Simulation summary

Task: estimate the HSE06 result for Al2Pt2Ir (No. 164).
Answer: theoretical Eg 0.00 eV

Q: What does r2SCAN+D4 give for pyroxene-type GaBiO3 (uniaxial strain ∥ [001]: -2.4%)?
A: The strain energy is 1.816 meV per atom and the uniaxial stress σ (positive in tension) is -1.753 GPa.

Q: What does MACE-MPA-0 (machine-learned potential) give for ZnCd3Se3Te (No. 8) (remark: without LO-TO splitting)?
A: The top zone-centre optical mode is 175 cm^-1.

Q: What does r2SCAN+SOC give for AlNiGe (No. 216) (pressurized to 8 GPa)?
A: The atomic volume is 13.8 A^3/atom.